{"formula": "clean anatase TiO₂(101) with adsorbed SiBr₄", "case": "coverage 0.86 per nm², reacted: split into SiBr3 (on O and Ti) and Br (on Ti), 1 Br-Si bond opened", "xc": "RPBE-D3//r2SCAN+rVV10", "remark": "not checked against measurements; other products may be lower", "energy of reactive adsorption from the gas phase, negative for exothermic adsorption [eV]": -1.20}
{"formula": "SiH₃ on Ir(111) bearing a (2×2) quarter layer of O at fcc sites", "case": "coverage 0.98 per nm², reacted: split into Si (on Ir and O), OH (with O from the surface, unbound) and 2 × H (on Ir), 3 Si-H bonds opened", "xc": "RPBE", "remark": "not checked against measurements; other products may be lower", "energy of reactive adsorption from the gas phase, negative for exothermic adsorption [eV]": -5.28}
{"formula": "HCl on the (0001) surface of θ-TaN with a full NH layer in the positions of the next N", "case": "coverage 1.12 per nm², reacted: split into Cl (unbound) and H (on N), 1 Cl-H bond opened", "xc": "rev-vdW-DF2", "remark": "not checked against measurements; an idealized termination; other products may be lower", "energy of reactive adsorption from the gas phase, negative for exothermic adsorption [eV]": -0.45}
{"formula": "ZnEt2 adsorbed on hydroxylated wurtzite ZnO(0001), with 5.6 bridging OH per nm²", "case": "coverage 0.92 per nm², reacted: split into ZnC2H5 (on O) and C2H5 (on Zn), 1 Zn-C bond opened", "xc": "HSE06-D3//r2SCAN+rVV10", "remark": "not checked against measurements; the slab has an unscreened polarization field; other products may be lower", "energy of reactive adsorption from the gas phase, negative for exothermic adsorption [eV]": -2.00}